Computed values

Formula & Symmetry & Case & Theory & Remark & Result \\
\hline
monoclinic GaAg2S3 & Cc & - & LDA & - & electronic DOS in a window of about ±0.4 eV centered on the Fermi energy 0.511 states/eV per atom \\
tetragonal SnPd5Si & P4/mmm & aluminum atom occupying a silicon lattice site (Al_Si), 1 in every 4 substituted & HSE12s & - & electronic DOS in a window of about ±0.4 eV centered on the Fermi energy 0.182 states/eV per atom \\
rhombohedral SnSc2As & R-3m & hafnium atom occupying a scandium lattice site (Hf_Sc), 1 in every 14 substituted & BEEF-vdW & - & electronic DOS in a window of about ±0.4 eV centered on the Fermi energy 0.403 states/eV per atom \\
A15 AuZr3 & - & - & rev-vdW-DF2 & - & electronic DOS in a window of about ±0.4 eV centered on the Fermi energy 1.048 states/eV per atom \\
hexagonal Y5Si3 & P63/mcm & titanium atom occupying a silicon lattice site (Ti_Si), 1 in every 12 substituted & HSE06 & - & electronic DOS in a window of about ±0.4 eV centered on the Fermi energy 0.442 states/eV per atom; spin polarization ratio near the Fermi energy -7.08 %; net spin magnetisation per cell 5.865 μB; largest single-site spin moment (m_max) 2.147 μB \\
hexagonal Ga3RuZr2 & P63/mmc & - & HSE06 & - & electronic DOS in a window of about ±0.4 eV centered on the Fermi energy 0.524 states/eV per atom \\
Y2GaSnGe & Cm & - & HSEsol & - & electronic DOS in a window of about ±0.4 eV centered on the Fermi energy 0.398 states/eV per atom; energy of mixing ΔE_mix (reference states: Y2GaGe2 and Y2GaSn2, both in space group Immm) 21.40 meV/atom \\
orthorhombic Fe2LaPN & Cmcm & - & HISS & - & electronic DOS in a window of about ±0.4 eV centered on the Fermi energy 0.339 states/eV per atom \\
Hf4Se5Te3 & P3m1 & Sb substituting for Se (site 3 of 5), 1 in 15 & rev-vdW-DF2 & doubtful: the average over energy may be far from the value at the Fermi level itself, and can even change the other way & electronic DOS in a window of about ±0.4 eV centered on the Fermi energy 0.263 states/eV per atom \\
tetragonal Zn12Ag3Ti & P4/mmm & aluminum atom occupying a zinc lattice site (Al_Zn) (site 2 of 5), 4.17% Al doping & HSE06 & - & electronic DOS in a window of about ±0.4 eV centered on the Fermi energy 0.256 states/eV per atom \\
Nb3Au2 & I4/mmm & V substituting for Nb (next to 2 Au and 12 Nb), 1 in 15 & HSE06 & - & electronic DOS in a window of about ±0.4 eV centered on the Fermi energy 0.505 states/eV per atom \\
ε-Fe3C & - & neutral carbon interstitial (C_i), 24-atom supercell & r²SCAN & - & electronic DOS in a window of about ±0.4 eV centered on the Fermi energy 0.535 states/eV per atom; spin polarization ratio near the Fermi energy -52.71 %; net spin magnetisation per cell 39.54 μB; largest single-site spin moment (m_max) 2.377 μB \\